First-principles data

* Ni2AuZn (space group I4/mmm), -2.25% biaxial strain in the (001) plane: DFT (r2SCAN) V/N 12.7 A^3/atom
* Ti3TaCo4Al4 (space group Pmm2), +0.5% biaxial strain in the (001) plane: PET-OMat-S (machine-learned potential) V/N 14.0 A^3/atom
* HfZrTi2Pd4Cu4Zn4 (space group I-42m): PET-OMat-S (machine-learned potential) V/N 15.1 A^3/atom
* scandium indium chromium oxide (ScInCr2O8) (space group P-3m1): SevenNet-l3i5 (machine-learned potential) V/N 17.3 A^3/atom
* lead mercury tin sulfide (Pb2HgSnS4) (space group Pmm2): DFT (PBEsol) V/N 23.8 A^3/atom
* silver thallium gallium sulfide (Ag3TlGa2S6) (space group I-4): HSEsol V/N 22.2 A^3/atom
* Ni4Au2CuAgPb8 (space group C2/m): r2SCAN+SOC V/N 21.1 A^3/atom
* cadmium mercury sulfide (CdHg3S4) (space group R3m), +1.6% uniaxial strain along [1-100]: PET-OMAD-S+D3(BJ) (machine-learned potential) V/N 24.5 A^3/atom